Computed values

We ran PBEsol on random substitution of zirconium by titanium in ZrN (Fm-3m, no. 225) (2.9 per 100 lattice sites, or 6% of the Zr sites) and found that its shortest distance from Ti to the nearest Ti is 3.12 Å, its shortest distance from Ti to the nearest Zr is 3.14 Å, its shortest distance from Ti to the nearest N is 2.17 Å, its shortest distance from Zr to the nearest Zr is 3.15 Å, its shortest distance from Zr to the nearest N is 2.23 Å and its shortest distance from N to the nearest N is 3.04 Å.